According to DFT (r2SCAN), O-vacancy defect near the interface of an amorphous ZrO$_{2}$ film on amorphous Al$_{2}$O$_{3}$ (0.1 Å into the amorphous Al2O3 from interface 1) (remark: one site in one model; the glass itself may hold the carrier; includes a wider rearrangement of the stack; a lower structure may be missing; the same calculation in HSE06 missed its lab check) has an ε(+2/0) − E$_{VBM}$, a-ZrO$_{2}$ of 3.32 eV.